Crystal; Case; Theory; Remark; Transition-state level on the energy profile, with the gas-phase reactant as zero [eV]
reaction MoCp2Cl2* → Mo(cyclo[CCHCHCHCH])CpCl2* + H* on Mo(110) precovered with 11.4 Si per nm²; lateral cell area: 1.75 nm²; RPBE//rev-vdW-DF2; the surface itself rearranges; 1.27
CH3CH2I* → C2H5* + I* on Ir(111) already carrying 11.6 × 10¹⁴ F adatoms/cm²; lateral cell area: 1.03 nm²; RPBE//rev-vdW-DF2; any barrier to entering the layer is left out; -0.55
the reaction Ru(Me-amd)2(CO)2* → Ru(CH3NC(CH3)NCH2)(Me-amd)(CO)2* + H* on Ru(10-15) precovered with 1.8 Me-amd per nm²; 1.69 nm² cell, Me-amd: N,N'-dimethylacetamidinate; RPBE//rev-vdW-DF2; -; 1.76
BH3* → BH2* + H* on Rh(111) precovered with 1.3 hfac nm⁻²; 1.57 nm² cell, hfac: hexafluoroacetylacetonate; r²SCAN+rVV10//rev-vdW-DF2; "the same calculation in rev-vdW-DF2 missed its lab check on clean surfaces' barriers; any barrier to entering the layer is left out; the slab's lower magnetic state isn't used"; -2.91